Calculated properties

MFM capacitor at 0 V (ferroelectric: Pca21 Hf0.5Zr0.5O2 (111), both electrodes: Ir (111)), 6 cation planes thick, ordered alloy, fcc Ir strained to fit the film, abrupt single-domain model, polarization counted from cubic fluorite, with 1/2 N added for each outermost cation at its top interface, polarized toward the top interface by r2SCAN+rVV10 (remark: not checked against measurements; includes any change in the interface's reconstruction) → energy change from the stoichiometric interface (relative to N2 at 0 K, uncorrected) 0.10 eV per N added
a shorted capacitor of wurtzite Al0.67Sc0.33N (0001) between W(110) electrodes, 8 cation planes thick, ordered alloy with zigzag chains of the rarer cation, bcc W strained to fit the film, abrupt single-domain model, with 2/3 N added for each outermost cation at its top interface, polarized away from the top interface by r2SCAN+rVV10 (remark: not checked against measurements; an electrode reconstructed; includes any change in the interface's reconstruction) → energy change from the stoichiometric interface (relative to N2 at 0 K, uncorrected) -0.82 eV per N added